We ran rSCAN on Sc3ZnGa3Ge2 (P-62m) (remark: doubtful: it includes the strain energy of another functional's geometry) and found that its energy of formation is -0.60 eV per atom. We ran DFT-r2SCAN on MgHg2ZnSe4 (P-42m) and found that its energy of formation is -0.69 eV per atom. When SnPbZn2SeTe3 (Pm) is calculated with DFT-r2SCAN, the volume is 31.3 Å³ per atom. We ran MACE-MPA-0 (machine-learned potential) on Mg2ScNbO6 (C2/m) and found that its shear modulus (Hill average) is 86.67 GPa, its Young's modulus (Hill average) is 221.9 GPa, its Poisson's ratio (Hill average) is 0.280, its longitudinal speed of sound in a polycrystal is 8.378 km/s, its transverse speed of sound in a polycrystal is 4.631 km/s and its elastic Debye temperature is 678.5 K. We ran DFT-PBEsol on ordered Mg0.8Zn0.2O (Immm) (at 4 GPa) and found that its lowest optical phonon at the zone centre (negative if imaginary) is 142.4 cm⁻¹, its mean lattice thermal conductivity at 300 K is 22.43 W/(m K) and its mean lattice thermal conductivity at 300 K with a single isotope of each element is 23.47 W/(m K). We ran MACE-MPA-0 (machine-learned potential) on GePb3 (I-42d) and found that its energy of formation is 0.28 eV per atom. When MgMnPt2 (Pmmm) (at 3 GPa) is calculated with PBEsol+DMFT, the largest lasting moment of a d shell in the paramagnet is 3.921 μB and the largest instantaneous moment of a d shell is 4.017 μB. We ran HSE12 on Pt5Mg (P4/mmm) and found that its volume is 15.1 Å³ per atom. When Nb3MoAl2C2 (P3m1) is calculated with r²SCAN+SOC, the energy of formation is -0.52 eV per atom. When HfNbFe (Imma) is calculated with LAK (remark: doubtful: it includes the strain energy of another functional's geometry), the energy of formation is 0.22 eV per atom. We ran PET-OMAD-S (machine-learned potential) on Cu4Hg2SiGeS8 (Pm) and found that its shear modulus (Hill average) is 26.74 GPa, its Young's modulus (Hill average) is 71.95 GPa, its highest zone-centre vibration of the computed cell is 489.9 cm⁻¹, its energy of mixing from Cu2HgSiS4 and Cu2HgGeS4 in the Pmn21 structure is 0.616 meV/atom, its Poisson's ratio (Hill average) is 0.345 and its longitudinal speed of sound in a polycrystal is 4.534 km/s. We ran PET-OMAD-S+D3(BJ) (machine-learned potential) on ordered GaP0.2As0.8 (I-4m2) and found that its lowest optical phonon at the zone centre (negative if imaginary) is 56.91 cm⁻¹.